Simulation summary

## orthorhombic titanium monoselenide (TiSe) (space group Pnma), (001) slab, slab thickness = 9.3 Å
DFT-PBEsol results
surface energy γ: 1.28 J m⁻²

## alpha-quartz silica(0001) surface (space group P3221), slab thickness = 5.5 Å
r2SCAN+rVV10 results
remark: doubtful: it includes the strain energy of another functional's geometry
surface energy γ: 2.58 J m⁻²
expt.: SiO2 (quartz, P3121): mean surface energy = 0.78 J/m² (powder)